First-principles data

When missing As atom near the interface of an Al₂O₃ film on In₀.₅Ga₀.₅As(110) (9.1 Å into the In0.5Ga0.5As from interface 2, the lower (110) face of In0.5Ga0.5As against Al2O3, at a site bonded to 2 Ga + 2 In) is calculated with HSE06 (remark: one site in one model; one charge is only metastable; the defect moves or rebonds away from this site; this method missed its lab check), the ε(-1/-3) − E_VBM, In₀.₅Ga₀.₅As is 1.11 eV, the trap depth below the In₀.₅Ga₀.₅As conduction band edge, -1/-3 transition is -0.59 eV, the (-1/-3) charge transition level above the VBM of amorphous Al₂O₃ is 4.48 eV, the E_c − E(-1/-3), amorphous Al₂O₃ is 0.96 eV, the ε(-2/-3) − E_VBM, In₀.₅Ga₀.₅As is 1.03 eV and the trap depth below the In₀.₅Ga₀.₅As conduction band edge, -2/-3 transition is -0.51 eV.